First-principles data

| compound | space group | expt. | method | remark | ΔHf [eV/atom] |
|---|---|---|---|---|---|
| CdInPSe | R3m | - | GGA-PBEsol | - | -0.37 |
| Zr2Hf | P-6m2 | - | vdW-DF3-opt1 | - | 0.03 |
| VTa2Si6 | C222 | - | OFR2 | doubtful: it includes the strain energy of another functional's geometry | -0.42 |
| LaY3Se6 | Fdd2 | - | r²SCAN | - | -2.21 |
| ScLuN2 | Cmmm | - | GGA-PBEsol | - | -1.98 |
| magnesium titanium trioxide | Cmcm | MgTiO3 (geikielite, rhombohedral, R-3): formation enthalpy = -1573 kJ/mol (298 K) | r²SCAN+D3(BJ) | - | -3.16 |
| InBaO6I | P312 | - | HSE | - | -1.46 |
| AlGa2Y2N5 | R3m | - | OFR2 | doubtful: it includes the strain energy of another functional's geometry | -1.03 |
| ZnAg2Mg3 | Cmmm | - | r²SCAN+SOC | doubtful: it includes the strain energy of another functional's geometry | -0.17 |
| half-Heusler TiPtSn | F-43m | - | LAK | - | -0.88 |
| Ag2CaSr | Fm-3m | - | GGA-PBEsol | - | -0.24 |
| wolframite indium orthoniobate | - | - | WC | - | -2.34 |